DFT-PBEsol predicts that Ni4AgCuSn2 (P4/mmm) (-0.5% uniaxial strain along [100]) has a length of lattice vector c of 6.354 Å, a volumetric mass density of 9.918 g/cm³, a mean distance to the closest neighbouring atom of 2.574 Å, a shortest Ag nearest-neighbour distance of 2.654 Å, a distance from silver to the furthest atom in its first coordination sphere of 3.177 Å and an average lateral strain of 0.236 %.
MS2 gives Na4Br3Cl (Pm-3m) (remark: doubtful: it includes the strain energy of another functional's geometry) a ΔHf of -1.76 eV per atom.